Computed values

[RPBE] B at the [1-100](11-21) STGB in hcp Ru (tilt axis [1-100], boundary plane (11-21)), one solute atom per 0.84 nm² (remark: only its sign in r2SCAN was checked against measurements): Rice-Wang change in work of separation per solute atom, solute left in its as-cleaved position (negative if embrittling) = -1.08 eV
[RPBE] Pd at the Σ5 (310)[001] symmetric tilt grain boundary in fcc Cu, one solute atom per 0.81 nm² (remark: only its sign in r2SCAN was checked against measurements): Δ(2γ_int) per solute atom in the Rice-Wang model, solute at its most stable site on either fracture surface (negative = embrittling) = 0.29 eV
[DFT (PBEsol)] Ir Σ5 (001) twist GB (fcc) with Mn, one solute atom per 0.74 nm² (remark: only its sign in r2SCAN was checked against measurements): Δ(2γ_int) per solute atom in the Rice-Wang model, solute at its most stable site on either fracture surface (negative = embrittling) = 0.07 eV
[DFT (r2SCAN)] Sb_Si at the (211) twin boundary in C11b MoSi2, one solute atom per 0.85 nm² (remark: not checked against measurements): Δ(2γ_int) per solute atom in the Rice-Wang model, solute at its most stable site on either fracture surface (negative = embrittling) = -2.02 eV, solute-induced change in work of separation, with the solute at its most stable site on either fracture surface = -0.38 J/m^2, E(solute at its most stable site on either fracture surface) − E(solute substituted in bulk MoSi2) = -3.07 eV